Calculated properties

With LAK on r2SCAN geometries, we obtain for a Zn atom (neighbours O at 1.93, 1.96, 2.01 and 2.01 Å; nearest metal Zn at 2.68 Å; 3.13 Å from the defect) at an O vacancy holding one H (charge 0; as H on metal; the missing O was bonded to 1 In and 2 Zn; nearest metals Zn at 1.7 Å, Zn at 2.0 Å, In at 2.3 Å, Zn at 3.0 Å and Zn at 3.1 Å) in non-crystalline In–Ga–Zn oxide with [In]:[Ga]:[Zn] = 1:1:2 (remark: a learned potential made the glass; this form is never the stable one in HSE06) a s-orbital spin population in the atom's PAW sphere of 0.001 electrons, a p contribution to the atom's net spin in its projector augmented-wave (PAW) sphere of 0.001 electrons and a local d spin magnetization in the PAW sphere of 0.002 electrons. Calculations on an In atom (neighbours O at 2.03, 2.12, 2.13 and 2.29 Å; H at 1.88 Å; nearest metal In at 3.10 Å; 1.88 Å from the defect) at an O vacancy holding one H (charge 0; as H on metal; the missing O was bonded to 3 In; nearest metals In at 2.3 Å, In at 2.3 Å, In at 3.0 Å, Zn at 3.2 Å and Ga at 3.2 Å) in low-density amorphous structure of InGaZnO₄ at 4.75 grams per cubic centimetre with LAK on r2SCAN geometries (remark: a learned potential made the glass; this form is never the stable one in HSE06) yield a s-orbital spin population in the atom's PAW sphere of -0.003 electrons, a p contribution to the atom's net spin in its projector augmented-wave (PAW) sphere of -0.002 electrons and a local d spin magnetization in the PAW sphere of 0.002 electrons. Calculations on an In atom (neighbours O at 2.03, 2.22, 2.29 and 2.30 Å; nearest metal In at 3.06 Å; 3.48 Å from the defect) with the most spin in its sphere at an O vacancy holding one H (charge 0; as H on metal; the missing O was bonded to 2 In and 1 Ga; nearest metals Ga at 2.1 Å, In at 2.4 Å, In at 2.8 Å, In at 3.2 Å and In at 3.5 Å) in non-crystalline In–Ga–Zn oxide with [In]:[Ga]:[Zn] = 10:1:1 with LAK on r2SCAN geometries (remark: a learned potential made the glass; it may ionize in a larger cell; this form is never the stable one in HSE06) yield a s-orbital spin population in the atom's PAW sphere of 0.205 electrons, a p contribution to the atom's net spin in its projector augmented-wave (PAW) sphere of 0.095 electrons and a local d spin magnetization in the PAW sphere of -0.008 electrons. Calculations on a Zn atom (neighbours O at 1.92, 2.02 and 2.19 Å; nearest metal Zn at 2.78 Å; 2.73 Å from the defect) with the most spin in its sphere at an O vacancy holding one H (charge 0; as H on metal; the missing O was bonded to 1 Ga and 3 Zn; nearest metals Zn at 1.7 Å, Zn at 2.0 Å, Ga at 2.2 Å, Zn at 2.7 Å and Zn at 3.0 Å) in amorphous Ga-Zn oxide (Ga:Zn = 1:1) with HSE06 on r2SCAN geometries (remark: a learned potential made the glass; it may ionize in a larger cell; this form is never the stable one in HSE06) yield a s-orbital spin population in the atom's PAW sphere of 0.090 electrons, a p contribution to the atom's net spin in its projector augmented-wave (PAW) sphere of 0.054 electrons and a local d spin magnetization in the PAW sphere of 0.006 electrons. Calculations on a Ga atom (neighbours O at 1.83, 1.84 and 1.91 Å; H at 1.58 Å; nearest metal Ga at 3.04 Å; 1.58 Å from the defect) at an O vacancy with one H 3.4 Å away (charge 0; as H on metal; the missing O was bonded to 3 Ga; the metals nearest to the vacant site are Ga at 2.2 Å, Ga at 2.4 Å, Ga at 2.6 Å, Ga at 3.1 Å and Ga at 3.3 Å) in Ga₂O₃ (amorphous) with HSE06 on r2SCAN geometries (remark: a learned potential made the glass; this form is never the stable one in HSE06) yield a s-orbital spin population in the atom's PAW sphere of 0.001 electrons, a p contribution to the atom's net spin in its projector augmented-wave (PAW) sphere of 0.008 electrons and a local d spin magnetization in the PAW sphere of 0.000 electrons. With r2SCAN, we obtain for an In atom (neighbours O at 2.10, 2.15, 2.16, 2.20, 2.25 and 2.32 Å; nearest metal In at 3.14 Å; 4.61 Å from the defect) at an O vacancy holding one H (charge 0; as H on metal; the missing O was bonded to 1 In and 3 Zn; nearest metals Zn at 2.0 Å, Zn at 2.0 Å, In at 2.2 Å, Zn at 2.8 Å and In at 3.0 Å) in non-crystalline In–Ga–Zn oxide with [In]:[Ga]:[Zn] = 3:1:1 (remark: a learned potential made the glass; it may ionize in a larger cell; this form is never the stable one in HSE06) a s-orbital spin population in the atom's PAW sphere of 0.003 electrons, a p contribution to the atom's net spin in its projector augmented-wave (PAW) sphere of 0.002 electrons and a local d spin magnetization in the PAW sphere of 0.002 electrons. With r2SCAN, we obtain for a Ga atom (neighbours O at 1.82, 1.88 and 1.88 Å; nearest metal Zn at 2.74 Å; 1.73 Å from the defect) with the most spin in its sphere at an O vacancy holding one H (charge 0; as H on metal; the missing O was bonded to 1 Ga and 2 Zn; nearest metals Zn at 1.2 Å, Ga at 1.7 Å, Zn at 2.5 Å, Zn at 3.3 Å and Ga at 3.4 Å) in amorphous gallium-zinc oxide (1:2 Ga:Zn) (remark: a learned potential made the glass; it may ionize in a larger cell; this form is never the stable one in HSE06) a s-orbital spin population in the atom's PAW sphere of 0.093 electrons, a p contribution to the atom's net spin in its projector augmented-wave (PAW) sphere of 0.092 electrons and a local d spin magnetization in the PAW sphere of 0.003 electrons. Calculations on a Zn atom (neighbours O at 1.92, 1.94, 1.98 and 2.21 Å; nearest metal Zn at 2.82 Å; 5.4 Å from the defect) at an O vacancy holding one H (charge 0; as H on metal; the missing O was bonded to 4 Zn; nearest metals Zn at 1.9 Å, Zn at 2.0 Å, Zn at 2.1 Å, Zn at 2.4 Å and Zn at 3.6 Å) in amorphous gallium-zinc oxide (1:5 Ga:Zn) with HSE06 on r2SCAN geometries (remark: a learned potential made the glass; this form is never the stable one in HSE06) yield a s-orbital spin population in the atom's PAW sphere of 0.002 electrons, a p contribution to the atom's net spin in its projector augmented-wave (PAW) sphere of 0.002 electrons and a local d spin magnetization in the PAW sphere of 0.001 electrons. With r2SCAN, we obtain for an O atom (neighbours Ga at 1.83 Å (which has 4 O), Ga at 1.85 Å (3 O), Ga at 2.02 Å (5 O); 3.01 Å from the defect) at an O vacancy (charge +1; the missing O was bonded to 3 Ga; nearest metals Ga at 1.9 Å, Ga at 2.0 Å, Ga at 2.4 Å, Ga at 2.9 Å and In at 3.7 Å) in amorphous In-Ga oxide (In:Ga = 1:5) (remark: a learned potential made the glass; this form is never the stable one in HSE06) a s-orbital spin population in the atom's PAW sphere of 0.004 electrons and a p contribution to the atom's net spin in its projector augmented-wave (PAW) sphere of 0.044 electrons. Calculations on a Ga atom (neighbours O at 1.81, 1.89 and 1.89 Å; H at 1.62 Å; nearest metal In at 3.04 Å; 1.62 Å from the defect) at an O vacancy holding one H (charge 0; as H on metal; the missing O was bonded to 1 In, 1 Ga and 1 Zn; nearest metals Ga at 2.0 Å, In at 2.1 Å, Zn at 2.5 Å, Zn at 3.3 Å and Zn at 3.7 Å) in non-crystalline In–Ga–Zn oxide with [In]:[Ga]:[Zn] = 5:1:6 with LAK on r2SCAN geometries (remark: a learned potential made the glass; it may ionize in a larger cell; this form is never the stable one in HSE06) yield a s-orbital spin population in the atom's PAW sphere of 0.009 electrons, a p contribution to the atom's net spin in its projector augmented-wave (PAW) sphere of 0.016 electrons and a local d spin magnetization in the PAW sphere of 0.003 electrons. With r2SCAN, we obtain for an O atom (neighbours In at 2.08 Å (which has 4 O), In at 2.11 Å (6 O), Zn at 2.11 Å (4 O), In at 2.25 Å (6 O); 2.93 Å from the defect) at an O vacancy with one H 4.0 Å away (charge 0; as H on metal; the missing O was bonded to 3 In and 1 Ga; the metals nearest to the vacant site are In at 1.8 Å, In at 1.9 Å, In at 2.5 Å, In at 3.3 Å and In at 3.4 Å) in non-crystalline In–Ga–Zn oxide with [In]:[Ga]:[Zn] = 4:1:1 (remark: a learned potential made the glass; it may ionize in a larger cell; this form is never the stable one in HSE06) a s-orbital spin population in the atom's PAW sphere of 0.007 electrons and a p contribution to the atom's net spin in its projector augmented-wave (PAW) sphere of 0.079 electrons. With HSE06 on r2SCAN geometries, we obtain for an In atom (neighbours O at 2.06, 2.06, 2.19 and 2.20 Å; nearest metal Zn at 2.73 Å; 1.78 Å from the defect) with the most spin in its sphere at an O vacancy with one H 2.6 Å away (charge 0; as H on metal; the missing O was bonded to 3 In and 1 Zn; the metals nearest to the vacant site are In at 1.8 Å, Zn at 1.9 Å, In at 2.2 Å, In at 2.7 Å and In at 3.4 Å) in amorphous indium-zinc oxide (2:1 In:Zn) (remark: a learned potential made the glass; the structure isn't a minimum in HSE06; it may ionize in a larger cell; this form is never the stable one in HSE06) a s-orbital spin population in the atom's PAW sphere of 0.074 electrons, a p contribution to the atom's net spin in its projector augmented-wave (PAW) sphere of 0.086 electrons and a local d spin magnetization in the PAW sphere of 0.015 electrons. With r2SCAN, we obtain for an In atom (neighbours O at 2.10, 2.15, 2.16, 2.19, 2.36 and 2.36 Å; nearest metal In at 3.12 Å; 4.72 Å from the defect) at an O vacancy with one H 3.2 Å away (charge 0; as H on metal; the missing O was bonded to 4 In; the metals nearest to the vacant site are In at 1.9 Å, In at 2.0 Å, In at 2.4 Å, In at 3.8 Å and In at 3.8 Å) in amorphous indium-gallium oxide (3:1 In:Ga) (remark: a learned potential made the glass; it may ionize in a larger cell; this form is never the stable one in HSE06) a s-orbital spin population in the atom's PAW sphere of 0.005 electrons, a p contribution to the atom's net spin in its projector augmented-wave (PAW) sphere of 0.002 electrons and a local d spin magnetization in the PAW sphere of 0.001 electrons. With LAK on r2SCAN geometries, we obtain for a Zn atom (neighbours O at 1.88 and 1.94 Å; H at 1.66 Å; nearest metal Zn at 2.87 Å; 1.66 Å from the defect) at an O vacancy with one H 3.0 Å away (charge 0; as H on metal; the missing O was bonded to 2 In and 2 Zn; the metals nearest to the vacant site are In at 1.8 Å, Zn at 2.1 Å, Zn at 2.1 Å, Zn at 2.5 Å and Zn at 3.4 Å) in amorphous In-Ga-Zn oxide (In:Ga:Zn = 2:1:3) (remark: a learned potential made the glass; the structure isn't a minimum in HSE06; this form is never the stable one in HSE06) a s-orbital spin population in the atom's PAW sphere of 0.011 electrons, a p contribution to the atom's net spin in its projector augmented-wave (PAW) sphere of 0.026 electrons and a local d spin magnetization in the PAW sphere of 0.011 electrons. Calculations on an H atom (neighbours Ga at 1.63 Å (which has 2 O), In at 2.14 Å (5 O), In at 2.43 Å (5 O); nearest O at 2.57 and 2.63 Å) at an O vacancy holding one H (charge 0; as H on metal; the missing O was bonded to 3 In and 1 Ga; nearest metals Ga at 1.7 Å, In at 2.2 Å, In at 2.7 Å, In at 2.8 Å and Ga at 3.5 Å) in amorphous indium-gallium oxide (1:1 In:Ga) with HSE06 on r2SCAN geometries (remark: a learned potential made the glass; this form is never the stable one in HSE06) yield a s-orbital spin population in the atom's PAW sphere of 0.032 electrons. Calculations on an In atom (neighbours O at 2.08, 2.10, 2.15, 2.15 and 2.18 Å; nearest metal Ga at 3.05 Å; 4.96 Å from the defect) at an O vacancy holding one H (charge 0; as H on metal; the missing O was bonded to 1 In, 1 Ga and 2 Zn; nearest metals Zn at 1.9 Å, Ga at 1.9 Å, Zn at 2.4 Å, In at 2.4 Å and Ga at 2.6 Å) in non-crystalline In–Ga–Zn oxide with [In]:[Ga]:[Zn] = 3:2:1 with r2SCAN (remark: a learned potential made the glass; this form is never the stable one in HSE06) yield a s-orbital spin population in the atom's PAW sphere of 0.001 electrons, a p contribution to the atom's net spin in its projector augmented-wave (PAW) sphere of 0.001 electrons and a local d spin magnetization in the PAW sphere of 0.001 electrons.